{"formula": "La₂Ir₃AgGa₄", "sg": "P4̄m2, tetragonal", "case": "neutral gallium-site vacancy (site 3 of 3), 30-atom supercell", "xc": "HSE06", "density of states within about 0.4 eV of the Fermi energy [states/eV per atom]": 0.510}
{"formula": "Ta₂Si", "sg": "I4/mcm, tetragonal", "case": "nickel at the tantalum position, 1 of 16 replaced", "xc": "SOGGA11", "substitutional energy [eV]": 0.89}